Computed values

compound & symmetry & theory & remark & lattice parameter along the a axis [angstrom] & lattice parameter c [angstrom] & average nearest-neighbor distance ⟨dNN⟩ [angstrom] \\
\hline
Ti3RhCo8 & P2/m & r2SCAN & doubtful: two programs disagree under PBEsol & 5.162 & 8.068 & 2.523 \\